| compound | symmetry | case | theory | work function [eV] |
|---|---|---|---|---|
| Au3 La1 Si1 | I4mm | (112) facet, terminated by Si over LaAu2 | r2SCAN | 4.14 |
| Cr4 Cu1 Ni1 Se8 | F-43m | (111) facet, terminated by Cu over 4 Se | r2SCAN | 5.89 |
| Ge1 Sb1 V6 | Pm-3 | (110) facet, terminated by 2 V over 2 V and 2 V | r2SCAN | 3.73 |
| Fe1 Ge2 | Fm-3m | (110) facet, terminated by a half layer of Fe1 Ge2 over Fe1 Ge2 | r2SCAN | 4.67 |
| La2 Mg1 Pt4 Si3 | P-4m2 | (001) facet, terminated by a half layer of Pt over La | r2SCAN | 3.31 |
| Ag1 Au2 Pd1 | P4/mmm | (001) facet, terminated by PdAg over 2 Au | r2SCAN | 4.74 |
| h-ZrRuP | P-62m | (11-21) facet, terminated by 2 P over 2 Zr | r2SCAN | 3.85 |
| La3Pt4 | R-3 | (14-50) surface, ending in Pt over La | r2SCAN | 3.05 |
| Pd2 Ru1 Ta1 | P4/mmm | (100) facet, terminated by TaPd over RuPd | r2SCAN | 4.52 |
| Ga3 Sc5 | P6_3/mcm | (0001) facet, terminated by Sc3Ga3 over 2 Sc | r2SCAN | 3.76 |
| Li2AuGe | F-43m | (100) surface, ending in LiAu over LiGe | r2SCAN | 3.24 |
| La3HfBi5 | P63/mcm | (0001) surface, ending in La3Bi3 over HfBi2 | r2SCAN+rVV10 | 3.45 |
| Mo1 Ru3 | P6_3/mmc | (10-11) facet, terminated by 2 Ru over MoRu | r2SCAN | 4.42 |
| Mg1 Si23 | Pm-3n | (100) facet, terminated by 2 Si over 4 Si | r2SCAN | 5.00 |
| Pd2 Si2 Sr1 | I4/mmm | (001) facet, terminated by Si over 2 Pd | r2SCAN | 4.70 |
| Ge2 Pt2 Th1 | P4/nmm | (001) facet, terminated by Ge over 2 Pt | r2SCAN | 4.50 |
| Ba6NiPd | P-31c | (0001) surface, ending in Pd over 3 Ba | r2SCAN | 3.08 |
| Mo1 Nb3 O8 | Cm | (010) facet, terminated by Mo1 Nb3 O8 over Mo1 Nb3 O8 | r2SCAN | 3.69 |
| ordered In0.7Ga0.3 | P-1 | (01-1) facet, terminated by In over In and Ga | r2SCAN | 3.97 |
| In8 Ir1 La2 | P4/mmm | (113) facet, terminated by 2 In over LaIn | r2SCAN | 3.76 |
| Ir2 Sr1 | Fd-3m | (100) facet, terminated by 2 Ir over Sr | r2SCAN | 4.12 |
| ZrGa2 | Cmmm | (001) surface, ending in half a plane of Ga over Zr2Ga | r2SCAN | 4.12 |
| Ba1 Ir1 Sn3 | I4mm | (101) facet, terminated by Sn over Sn and Ir | r2SCAN | 4.36 |
| Ba2 Cu3 P4 | Ibam | (110) facet, terminated by P over 2 Cu | r2SCAN | 3.80 |